isolated slab with 6 metal-atom layers built from bulk ferroelectric Pca21 ZrO2 in the (010) orientation, polar c axis, optimized in-plane lattice constants, as-cut surface areas used, unpassivated | PBEsol on r2SCAN+rVV10 geometries (remark: not checked against measurements) | surface energy per unit area (mean of both faces): 1.70 J/m² | energy measured from that of the bulk P21/c monoclinic structure: 524.9 meV per cation | E_rel of the parent crystal (reference: bulk monoclinic P21/c): 52.3 meV per cation | absolute difference in E_vac between the top and bottom surfaces: 0.00 eV
a free-standing (100) film of 8 cation layers cut from polar orthorhombic (Pca21) Hf0.5Zr0.5O2, polar axis c, Hf and Zr in alternate planes, with 2 × (O replaced by 2 F) on each face per 26 Å² cell | LDA on r2SCAN+rVV10 geometries (remark: not checked against measurements) | surface energy per unit area (mean of both faces, relative to the crystal and free HF and H2O at 0 K): -1.15 J/m² | relative energy ΔE with the bulk m-phase (P21/c) and isolated HF and H2O at 0 K as reference states: -185.9 meV per cation | E_rel of the parent crystal (reference: bulk monoclinic P21/c): 43.3 meV per cation | oxygen-to-fluorine substitution energy of the bare film per O replaced by 2 F (reactant HF, byproduct H2O, negative if favorable): -2.372 eV | E_vac at the face with positive polarisation charge referenced to E_vac at the face with negative polarisation charge: -0.18 eV
vacuum-separated HfO2 (011) slab containing 12 cation planes and constructed from the antipolar orthorhombic structure (space group Pbca), indices in the a, b, c = 10.0, 5.2, 5.0 Å setting, adsorbate-free | LDA on r2SCAN+rVV10 geometries (remark: not checked against measurements) | surface energy per unit area (mean of both faces): 2.07 J/m² | energy measured from that of the bulk P21/c monoclinic structure: 418.5 meV per cation | E_rel of the parent crystal (reference: bulk monoclinic P21/c): 28.9 meV per cation | absolute difference in E_vac between the top and bottom surfaces: 0.00 eV
freestanding rutile-type TiO2 (P42/mnm) nanosheet with (101) faces and a thickness of 3 cation layers, clean surface | r2SCAN on r2SCAN+rVV10 geometries (remark: not checked against measurements) | surface energy per unit area (mean of both faces): 1.38 J/m² | absolute difference in E_vac between the top and bottom surfaces: 0.00 eV
6-cation-layer free-standing (0001) slab of hexagonal wurtzite AlN (P63mc), 2×2 lateral supercell (A = 33 Å²), F⁻ anions added on the positive polar face and H⁺ cations on the negative one, 3 per face | LDA on r2SCAN+rVV10 geometries (remark: not checked against measurements) | surface energy per unit area (mean of both faces, relative to the crystal and free HF at 0 K): -0.09 J/m² | ΔE vs. bulk WZ (P63mc) + free HF at 0 K: -15.0 meV per cation | total-energy change per pair of compensating surface charges, relative to the bare film, with HF consumed (negative if favored): -5.265 eV
freestanding corundum-type Ga2O3 (α phase, R-3c) nanosheet with (11-20) faces and a thickness of 3 cation layers, indices in the a, b, c = 5.0, 5.0, 13.4 Å setting, adsorbate-free | PBEsol on r2SCAN+rVV10 geometries (remark: not checked against measurements; it may have no barrier to the lower form; only metastable) | surface energy per unit area (mean of both faces): 1.51 J/m² | energy relative to the bulk β (C2/m) phase: 631.8 meV per cation | absolute difference in E_vac between the top and bottom surfaces: 0.00 eV
6-cation-layer free-standing (10-10) slab of hexagonal wurtzite ZnO (P63mc), 2 by 1 cell, each surface having taken up 5 H2O for every 34 Å² | r2SCAN on r2SCAN+rVV10 geometries (remark: the same calculation in r2SCAN+rVV10 missed its lab check) | surface energy per unit area (mean of both faces, relative to the crystal and free H2O at 0 K): -1.09 J/m² | average adsorption energy E_ads per H2O molecule, referenced to the clean slab (negative if favourable): -0.928 eV
cobalt disilicide (CoSi2), (153) facet, fluorite-type, no reconstruction, stoichiometric stepped surface with (111) terraces ending in a full Si-Co-Si layer, edge termination ranked second in stability by PBEsol at the midpoint of the chemical potential range, minimum coordination number 5 (on Si) | RPBE on rescaled PBEsol geometries (remark: not checked against measurements) | surface energy per unit area: 1.76 J/m²
Rh2Si (Pnma), (111) surface, outer planes as cut: Rh/Rh/Si/Si at depths of 0.0/0.2/0.8/1.0 Å, axes: 5.5 × 3.9 × 7.4 Å | optB88-vdW//rev-vdW-DF2 (remark: not checked against measurements) | surface energy per unit area (at mid-range chemical potentials): 2.15 J/m²
freestanding MgO thin film with (100) surfaces and 8 cation layers derived from the Fm-3m rocksalt structure, 2×2 cell, with 1 × (3 O replaced by 2 N) on each face per 35 Å² cell | PBEsol on r2SCAN+rVV10 geometries (remark: not checked against measurements) | surface energy per unit area (mean of both faces, relative to the crystal and free NH3 and H2O at 0 K): 4.86 J/m² | energy relative to the bulk rock salt (Fm-3m) phase and free NH3 and H2O at 0 K: 664.7 meV per cation | energy of the substituted film plus released H2O minus that of the bare film plus consumed NH3, per 3 O replaced by 2 N: 8.446 eV | absolute difference in E_vac between the top and bottom surfaces: 0.00 eV
a free-standing (101) film of 6 cation layers cut from rutile (P42/mnm) SnO2, with 1 × (O replaced by NH) on each face per 27 Å² cell | r2SCAN+rVV10 (remark: not checked against measurements) | surface energy per unit area (mean of both faces, relative to the crystal and free NH3 and H2O at 0 K): 2.19 J/m² | energy relative to the bulk rutile (P42/mnm) phase and free NH3 and H2O at 0 K: 620.2 meV per cation | energy of reaction of the bare film with NH3 to release H2O, per O replaced by NH (exothermic if negative): 0.443 eV